Calculated properties

[DFT (r2SCAN)] ZnFe3Mn4C2 in No. 47: volume = 12 Å³/atom